Simulation summary

* Cu3PtTe2I3 (P-3m1): r2SCAN+rVV10 magnetic moment 0.0 μB/atom